Calculated properties

niobium ruthenium boride (Nb2Ru6B) (No. 225), (331) slab by r²SCAN => work function φ 4.45 eV